Calculated properties

Task: estimate the transition-state theory on rev-vdW-DF2//r2SCAN+rVV10 (no better than guessing on published processes) result for the initial uptake of Mo(C6H6)2 after the inhibitor acetylacetone (enol) (100 Pa; a full layer wherever it stays) on bare TiN(100) surface versus an amorphous SiO2 surface with 4.1 OH per nm² (P_prec = 10 Pa) (remark: this method missed its lab check on sticking probabilities; first steps on ideal surfaces, not a film's selectivity; one patch of a glass that a learned potential made; the limits are for a further step that takes 1 s or no time; the slab has a lower form; this approach missed its lab check on selectivity; uptake on SiO2 may be too low; uptake on TiN(100) is rough).
Answer: lower-bound log₁₀ uptake-rate ratio, TiN(100)/SiO2, at 150 °C -42.5, lower-bound log₁₀ uptake-rate ratio, TiN(100)/SiO2, at 250 °C -34.3, lower-bound log₁₀ uptake-rate ratio, TiN(100)/SiO2, at 350 °C -28.7, upper limit of lg(R_TiN(100)/R_SiO2) at T = 150 °C -39.1, upper limit of lg(R_TiN(100)/R_SiO2) at T = 250 °C -28.9 and upper limit of lg(R_TiN(100)/R_SiO2) at T = 350 °C -22.0